Calculated properties

Formula	Space group	Case	Method	Phonon frequency at which cumulative κ_lat reaches 50% of the total [1/cm]	Phonon frequency at which cumulative κ_lat reaches 90% of the total [1/cm]
Zn2SnSiP4	I-4, tetragonal	at 300 kelvin	r²SCAN	47	77
YAlS3	Pnma, orthorhombic	at 600 kelvin	r²SCAN	63	277